DFT results

formula; case; theory; remark; ¹⁷O quadrupolar coupling constant C_Q [MHz]
InGaZnO₄ (amorphous, low density, 5.24 g/cm³); "O atom (bonded to 2 In and 2 Zn; 3.72 Å from the defect) at interstitial H (charge -1; as a hydroxyl; nearest metals Ga at 2.5 Å, Zn at 2.5 Å, In at 2.7 Å, Zn at 3.0 Å and In at 3.1 Å)"; LAK on r2SCAN geometries; "such values missed their lab check; a learned potential made the glass; it may ionize in a larger cell; metals trap two of the electrons, and in HSE06 such forms are almost never as stable as charge +1; includes a lasting rearrangement of the glass"; -1.67